First-principles data

Compound; Case; Method; Remark; Result
aqueous cleavage of the Si-Si bond of SiF3-SiH2BH3⁻ (a cluster model of boron-doped silicon) by F⁻; 3 additional explicit water molecules, 1 M etchant, associative mechanism; PBE0-D3(BJ)/SMD//B3LYP-D4; "this method missed its lab check; the change with temperature is unreliable; continuum solvation is poor at so high a charge; a lower path may exist"; common logarithm of the transition-state theory (TST) rate per bond per second in 1 molar etchant at 80 °C -8.3
ferroelectric orthorhombic hafnia; F–Sr complex (F(O)–Sr(Hf)), charge 0, spin 1/2, on the O site with 3 Hf at a mean 2.10 Å, about C1 symmetry, nucleus: Hf with 7 O at 2.01 to 2.33 Å, 2.08 Å from the atom with the most spin; HSE06 hybrid DFT; "this charge is never the stable one; the electron may be partly the host's own; the isotropic part lacks core polarization"; "¹⁷⁷Hf principal hyperfine coupling constant (smallest in magnitude) -23.2 MHz; ¹⁷⁷Hf principal hyperfine coupling constant (middle by magnitude) -23.8 MHz; largest-magnitude principal value of the ¹⁷⁷Hf hyperfine tensor -26.4 MHz"